DFT results

Calculations on hexagonal ReFe6B3 in P6_3mc with r2SCAN yield a formation energy of -0.1 eV/atom. Calculations on orthorhombic Sr2YCoO5 in Pbcm with r2SCAN+U yield a formation energy of -2.8 eV/atom. With r2SCAN, we obtain for monoclinic Cu2AuGe in P2_1/m a formation energy of 0.0 eV/atom. With r2SCAN+rVV10, we obtain for orthorhombic Cs2CuGaI6 in Imm2 a formation energy of -1.0 eV/atom.